Calculated properties

h-BN (P63/mmc), Mg on B's site next to interstitial H, at the measured lattice, charge -1, spin 1/2, about Cs symmetry, nucleus: N with 3 B at 1.45 to 1.51 Å and 1 Mg at 2.25 Å, 1.51 Å from the atom with the most spin; PBEsol on HSE06 geometries (remark: this charge is never the stable one; the sign means little, as η is near 1); quadrupole coupling eQVzz/h of ¹⁴N: -0.55 MHz